Within r²SCAN+rVV10, a free-standing (110) slab of tetragonal (P42/nmc) Hf0.5Zr0.5O2 with 6 cation layers (indexed using lattice parameters 3.6, 3.6 and 5.2 Å, alternating planes of hafnium and zirconium, uptake of 3 H2O per 26 Å² cell on each face) (remark: not checked against measurements; some molecules are loosely bound and turn easily; sensitive to the arrangement of H) is found to have a ⟨M–O⟩ bond length of 4-coordinated O at the lower-vacuum-level termination of 2.23 Å, a Bader charge averaged over O sites bound to 4 cations on the face of lower vacuum level of -1.33 e, a mean length of the bonds from μ_2-OH to cations on the lower-vacuum-level face of 2.21 Å, an average net Bader charge of OH with 2 cation neighbors at the lower-vacuum-level surface of -0.68 e and a mean Bader charge of H2O bound to no cations (at the face with the lower vacuum level) of -0.02 e. Within r²SCAN+rVV10, an unsupported 6-cation-layer HfO2 (100) slab cleaved from the monoclinic P21/c phase (with 3 adsorbed H2O per face in a 27 Å² surface unit cell) (remark: not checked against measurements; some molecules are loosely bound and turn easily; sensitive to the arrangement of H) is found to have a mean cation–O bond length for 4-coordinate O on the higher-vacuum-level side of 2.18 Å, a mean Bader charge q_B of oxygen with 4 cation neighbours at the face where the vacuum level is higher of -1.35 e, an average bond length of 1-fold cation-coordinated OH at the termination with the higher vacuum level of 2.03 Å, a mean Bader charge on OH coordinated to 1 cation on the higher-vacuum-level side of -0.66 e, an average bond length of OH bonded to 2 cations on the surface with the higher vacuum level of 2.11 Å and an average net Bader charge of OH with 2 cation neighbors at the higher-vacuum-level surface of -0.67 e.